Calculations on Ag2Al2TeSe3 (C2) with a photodiode's simulation (drift-diffusion, with HSE06's gap and AMSET on r²SCAN's bands) yield a photodiode 3 dB bandwidth of 11.50 GHz, a η × f_3dB of 11.50 GHz, a saturation photocurrent per unit area of 486.5 A/cm² and a quantum efficiency at a wavelength of 355 nm of 100 %.
With a photodiode's simulation (drift-diffusion, with HSE06's gap and AMSET on r²SCAN's bands), we obtain for Sn2MoO5 (P21/c) a photodiode 3 dB bandwidth of 0.17 GHz, a η × f_3dB of 0.17 GHz, a saturation photocurrent per unit area of 21.8 A/cm² and a quantum efficiency at a wavelength of 248 nm of 100 %.
With a photodiode's simulation (drift-diffusion, with HSE06's gap and AMSET on r²SCAN's bands), we obtain for Rb2S2 (P-62m) a photodiode 3 dB bandwidth of 1.96 GHz, a η × f_3dB of 1.96 GHz, a saturation photocurrent per unit area of 116.8 A/cm² and a quantum efficiency at a wavelength of 266 nm of 100 %.
Calculations on ZnSc2S4 (Fd-3m) with a photodiode's simulation (drift-diffusion, with HSE06's gap and AMSET on r²SCAN's bands) yield a photodiode 3 dB bandwidth of 17.71 GHz, a η × f_3dB of 5.16 GHz, a saturation photocurrent per unit area of 4126.1 A/cm² and a quantum efficiency at a wavelength of 470 nm of 29 %.
Calculations on HfTeO5 (C2/c) (wavelength: 248, thickness: 2000, diameter: 80, bias: 5, gap: HSE06, bands: semilocal, shift: -0.54) with a photodiode's simulation (drift-diffusion from r²SCAN and HSE06, with an input set by hand) (remark: with an input set by hand) yield a photodiode 3 dB bandwidth of 3.61 GHz, a quantum efficiency at a wavelength of 248 nm of 100 %, a η × f_3dB of 3.61 GHz and a saturation photocurrent per unit area of 414.6 A/cm².
Calculations on BiSbTeSe2 (R3m) with a photodiode's simulation (drift-diffusion, with HSE06's gap and AMSET on r²SCAN's bands) yield a photodiode 3 dB bandwidth of 6.84 GHz, a η × f_3dB of 6.84 GHz and a saturation photocurrent per unit area of 3802.2 A/cm².
With a photodiode's simulation (drift-diffusion, with HSE06's gap and carriers and r²SCAN+rVV10's spectrum), we obtain for SrSn3S4 (Pm) a photodiode 3 dB bandwidth of 7.16 GHz, a η × f_3dB of 6.93 GHz, a saturation photocurrent per unit area of 1575.3 A/cm² and a quantum efficiency at a wavelength of 980 nm of 97 %.
With a photodiode's simulation (drift-diffusion, with HSE06's gap and AMSET on r²SCAN's bands), we obtain for Rb2S (Pnma) a photodiode 3 dB bandwidth of 4.83 GHz, a η × f_3dB of 4.83 GHz, a saturation photocurrent per unit area of 409.1 A/cm² and a quantum efficiency at a wavelength of 266 nm of 100 %.
Calculations on CaB2C2 (I4/mcm) with a photodiode's simulation (drift-diffusion, with HSE06's gap and AMSET on r²SCAN's bands) yield a photodiode 3 dB bandwidth of 7.72 GHz, a η × f_3dB of 3.31 GHz, a saturation photocurrent per unit area of 1860.2 A/cm² and a quantum efficiency at a wavelength of 670 nm of 43 %.
With a photodiode's simulation (drift-diffusion, with HSE06's gap and AMSET on r²SCAN's bands), we obtain for BaZn2As2 (Pnma) a photodiode 3 dB bandwidth of 3.47 GHz, a η × f_3dB of 3.47 GHz, a saturation photocurrent per unit area of 330.0 A/cm² and a quantum efficiency at a wavelength of 355 nm of 100 %.
Calculations on Ca2ZrO4 (Pbam) with a photodiode's simulation (drift-diffusion, with HSE06's gap and AMSET on r²SCAN's bands) (remark: for evenly absorbed light, since the calculation absorbs none) yield a photodiode 3 dB bandwidth of 0.56 GHz and a saturation photocurrent per unit area of 253.9 A/cm².
Calculations on Na6ZnO4 (P63mc) with a photodiode's simulation (drift-diffusion, with HSE06's gap and AMSET on r²SCAN's bands) yield a photodiode 3 dB bandwidth of 4.52 GHz, a η × f_3dB of 4.52 GHz, a saturation photocurrent per unit area of 242.3 A/cm² and a quantum efficiency at a wavelength of 193 nm of 100 %.
With a photodiode's simulation (drift-diffusion, with HSE06's gap and AMSET on r²SCAN's bands), we obtain for rock-salt BaTe a photodiode 3 dB bandwidth of 1.66 GHz, a η × f_3dB of 1.66 GHz, a saturation photocurrent per unit area of 112.5 A/cm² and a quantum efficiency at a wavelength of 248 nm of 100 %.
Calculations on LaY7O12 (C2/c) with a photodiode's simulation (drift-diffusion, with HSE06's gap and AMSET on r²SCAN's bands) yield a photodiode 3 dB bandwidth of 5.76 GHz, a η × f_3dB of 5.36 GHz, a saturation photocurrent per unit area of 2187.8 A/cm² and a quantum efficiency at a wavelength of 213 nm of 93 %.
Calculations on beta-GeS2 (P21/c) with a photodiode's simulation (drift-diffusion, with HSE06's gap and AMSET on r²SCAN's bands) yield a photodiode 3 dB bandwidth of 0.42 GHz, a η × f_3dB of 0.06 GHz, a saturation photocurrent per unit area of 55.5 A/cm² and a quantum efficiency at a wavelength of 355 nm of 15 %.
With a photodiode's simulation (drift-diffusion, with HSE06's gap and AMSET on r²SCAN's bands), we obtain for YInO3 (P63cm) a photodiode 3 dB bandwidth of 16.46 GHz, a η × f_3dB of 16.46 GHz, a saturation photocurrent per unit area of 1954.8 A/cm² and a quantum efficiency at a wavelength of 213 nm of 100 %.